Simulation summary

At the LAK on r2SCAN geometries level, an O atom (neighbours Ga at 1.98 Å (which has 6 O), Ga at 1.99 Å (4 O), In at 2.26 Å (5 O), In at 2.47 Å (5 O); 2.49 Å from the defect) at an O vacancy holding one H (charge -1; as H on metal; the missing O was bonded to 1 In, 1 Ga and 2 Zn; nearest metals Ga at 1.9 Å, In at 2.2 Å, Zn at 2.2 Å, Zn at 2.7 Å and Zn at 3.6 Å) in a-InGaZnO₄ model prepared by cooling at 270 K/ps (remark: such values missed their lab check; a learned potential made the glass; it may ionize in a larger cell; metals trap two of the electrons, and in HSE06 such forms are almost never as stable as charge +1) shows a quadrupole coupling C_Q of ¹⁷O of 3.17 MHz and a field-gradient asymmetry η of 0.71.